[r²SCAN+rVV10] Be₄CdTe₅ (space group I-4m2, #119): computed band gap = 2.10 eV
[HSE06+D3] Br₄GeMg (space group R-3m, #166): computed band gap = 3.15 eV